According to optB88-vdW//r2SCAN+rVV10, the reaction O-H* + Ru(tmm)(CO)3 → O-Ru(CO)3(tmm·H)* (Ru(tmm)(CO)3 = tricarbonyl(trimethylenemethane)ruthenium) at a full inhibitor layer of (dimethylamino)dimethyl(3,3,3-trifluoropropyl)silane (bound by SiMe2(C2H4CF3)(NMe2) + H* → SiC5H10F3* + C2H7N; 0.7 per nm²) on methylated amorphous SiO2 with 2.8 Si-CH3/nm² and 1.4 OH/nm² (model of SiOCH) (1.45 nm² of surface per supercell) (remark: not checked against measurements; an unconfirmed saddle; one patch of a glass that a learned potential made; the slab may have a lower form) has an apparent activation energy relative to the separated reactants of 1.31 eV, an activation barrier relative to the adsorbed state of 2.09 eV and an ETS(inhibited) − ETS(uninhibited), each at its best site of 1.08 eV.